Calculated properties

Compound; Symmetry; Theory; Result
calcium cyanamide; R-3m, no. 166; DFT (LDA); "elastic constant C33 234.1 GPa; elastic constant C44 3.20 GPa; Poisson's ratio (Hill average) 0.407"
Pd2SrSi2; I4/mmm, no. 139; DFT-PBEsol; "elastic constant C33 153.2 GPa; elastic constant C44 60.05 GPa; Poisson's ratio (Hill average) 0.300; longitudinal speed of sound in a polycrystal 5.037 km/s; transverse speed of sound in a polycrystal 2.692 km/s; elastic Debye temperature 340.8 K"